{"compound": "Pr3UO6Cl3", "space_group": "P6_3/m, hexagonal", "method": "r²SCAN", "electron density of states mass [m_e]": 4.6, "effective density of conduction states at 300 K [per cm³]": 2.5e+20, "distance to the next conduction band [eV]": 0.00, "hole mass [m_e]": 1.4, "hole density of states mass [m_e]": 1.3, "effective density of valence states at 300 K [per cm³]": 3.6e+19}
{"compound": "CsH2Te", "space_group": "Cmcm, orthorhombic", "method": "HSE06", "computed band gap [eV]": 0.00}
{"compound": "C8H20Cu4N2O18P4", "space_group": "P-1, triclinic", "method": "HSE06", "computed band gap [eV]": 4.03}
{"compound": "CaRhSb", "space_group": "Pnma", "method": "r²SCAN", "mean Bader charge (Ca) [e]": 1.38, "mean Bader charge (Rh) [e]": -0.99, "mean Bader charge (Sb) [e]": -0.39}
{"compound": "Li5SiP3", "space_group": "Cc, monoclinic", "method": "r²SCAN", "energy above hull [meV/atom]": 33, "cohesive energy [eV/atom]": 3.22, "density [g/cm³]": 1.68}
{"compound": "CoPd", "space_group": "Cmmm", "method": "r²SCAN", "permittivity at 633 nm (ε1)": -6.5, "permittivity at 633 nm (ε2)": 24}
{"compound": "Ca4IrGa12", "space_group": "Im-3m", "method": "r²SCAN", "electrons per atom (filled shells, Ir 5d)": 8.1, "band centre from the Fermi level (filled shells, Ir 5d) [eV]": -2.82, "electrons per atom (filled shells, Ga 4s)": 1.3, "band centre from the Fermi level (filled shells, Ga 4s) [eV]": -5.87, "electrons per atom (filled shells, Ga 4p)": 2.2, "band centre from the Fermi level (filled shells, Ga 4p) [eV]": -2.94}
{"compound": "AgTiO(AsO4)", "space_group": "C2/c, monoclinic", "method": "r²SCAN", "distance to the next valence band [eV]": 0.11}
{"compound": "AgBi3Te5", "space_group": "C2/m, monoclinic", "method": "r2SCAN+rVV10", "elastic constant (C44) [GPa]": 8.1, "elastic constant (C55) [GPa]": 20.1, "elastic constant (C66) [GPa]": 24.3, "elastic constant (C15) [GPa]": 3.2, "elastic constant (C25) [GPa]": 0.5, "elastic constant (C35) [GPa]": 11.1}
{"compound": "FeRh3", "space_group": "P6_3/mmc, hexagonal", "method": "r²SCAN", "log moment slope with log volume": 0.76, "hydrostatic bulk modulus [GPa]": 242}
{"compound": "CuCrZrSe4", "space_group": "Imma", "method": "r²SCAN", "nearest neighbours (Cu–Se) [Å]": 2.40, "nearest neighbours (Cr–Se) [Å]": 2.58, "nearest neighbours (Zr–Se) [Å]": 2.68}
{"compound": "KBaUO4", "space_group": "I4mm", "method": "HSE06", "computed band gap [eV]": 3.67}